Hf1 N6 Zr5 (space group P6_3/mcm) by r2SCAN => rigidity modulus 179 GPa, elastic modulus (E) 436 GPa